Simulation summary

| Crystal | Space group | System | Method | Near-Fermi-level density of states (DOS, window half-width ≈ 0.4 eV) [states/eV per atom] |
|---|---|---|---|---|
| SrIrIn2 | Cmcm | substitutional potassium on the strontium site, 1 in every 8 substituted | HSE | 0.423 |
| Ti3Cu3O | Fd-3m | C substituting for O, 1 in 4 | GGA-PBEsol | 0.867 |